Computed values

melt-quenched amorphous InGaZnO4 (quench rate 270 K/ps), Zn atom (neighbours O at 1.88, 1.90 and 1.92 Å; nearest metal Ga at 2.80 Å; 2.3 Å from the defect) at an O vacancy (charge +1; the missing O was bonded to 1 In and 3 Zn; nearest metals In at 1.6 Å, Zn at 1.9 Å, Zn at 2.3 Å, Zn at 2.4 Å and Ga at 3.6 Å)
functional: r2SCAN
remark: a learned potential made the glass; this form is never the stable one in HSE06
net s spin on the atom (in its PAW sphere): -0.002 electrons
net p spin on the atom (in its PAW sphere): 0.001 electrons
net d spin on the atom (in its PAW sphere): 0.008 electrons